Calculated properties

Experiment gives unstrained MgTiO3 (geikielite (hexagonal), R-3) a refractive index of 2.19 (mean index). Within PBEsol, LiNbO3-type magnesium titanate (space group R3c) (+2% uniaxial strain along [11-20]) is found to have a lowest zone-center optical phonon frequency (negative if imaginary) of 234.3 cm-1, a direction-averaged optical dielectric constant of 5.152 and an orientationally averaged refractive index in the long-wavelength limit of 2.270.

HgZn3Se2Te2 (space group P3m1) was studied in N12, where its Voigt–Reuss–Hill shear modulus equals 20.59 GPa, its VRH Young's modulus equals 54.09 GPa, its c11 equals 74.05 GPa, its c12 equals 35.47 GPa, its c13 equals 29.80 GPa and its c33 equals 98.02 GPa.

hexagonal ScInS2 (space group P63/mmc) was studied in HSE06, where its volume per atom equals 22.6 Å³ per atom.

Within EAM (force field), tetragonal Ti5MoCo4 (space group P4/mmm) (+0.75% biaxial strain in the (110) plane) is found to have a lowest zone-center optical phonon frequency (negative if imaginary) of 72.35 cm-1.